Computed values

Compound, System, Functional, Remark, "Electron-impact ionization rate coefficient (Maxwellian electrons, kT = 2 eV) [m³/s]", "Electron-impact ionization rate coefficient (Maxwellian electrons, kT = 3 eV) [m³/s]", "Electron-impact ionization rate coefficient (Maxwellian electrons, kT = 5 eV) [m³/s]", "Electron-impact ionization rate coefficient (Maxwellian electrons, kT = 10 eV) [m³/s]"
gaseous MoO2H(iPr-amd), "name: (N,N'-diisopropylacetamidinato)hydridodioxomolybdenum", binary-encounter-Bethe (BEB) theory on Hartree-Fock orbitals with an ωB97M-V threshold, not checked against measurements, 4.5e-16, 3.9e-15, 2.9e-14, 1.7e-13